## LaHBr2 (space group P63/mmc)
HSE06+D3 results
theoretical E_gap: 4.85 eV

## Li8Au (space group I4/mmm)
Ziman's formula (on r²SCAN's electron-phonon coupling, with PBEsol's spin-orbit correction) results
phonon-limited temperature coefficient of resistivity α (300 K): 0.377 % per K

## SrV3O7 (space group Pmmn)
DFT (r2SCAN) results
shear modulus: 25 GPa
modulus of elasticity in tension: 65 GPa

## LiVF3 (space group R3c), temperature: 300
Boltzmann equation in r²SCAN+U results
mean phonon Γ/ω at 300 K (r2SCAN+U BTE): 3.98 %
coherence fraction κC/κL at 300 K (r2SCAN+U, BTE): 17.44 %